DFT results

[rev-vdW-DF2] TaN (P-62m), Zn substituting for Ta (6-fold site), 1 in 18: density of states within about 0.4 eV of the Fermi level = 0.159 states/eV per atom